Crystal, Symmetry, System, Functional, V/N [Å³/atom]
Tm2V17B2, C2/m, -, DFT (PBE), 14.8
tetragonal SnBi₂S₂Te₂, I4̄m2, -, PET-MAD-S 1.6 (machine-learned potential), 29.8
tetragonal Ni₂MnGa, I4/mmm, -, DFT (PBEsol), 11.6
MgZnO2, P3m1, at 3 GPa, vdW-DF-cx, 11.8
Cd3ZnSe2Te2, P3m1, -, DFT (r2SCAN), 30.4
trigonal TaSiC₂, P3m1, P3m1 order with 12% unlike pairs, DFT (PBEsol), 12.1
orthorhombic ordered Sn₁.₅Ge₂.₅C, Imm2, +3% biaxial strain in the (001) plane, DFT (PBE), 22.6
trigonal Co₃Ni₂Cu, P3̄m1, -, rev-vdW-DF2, 10.8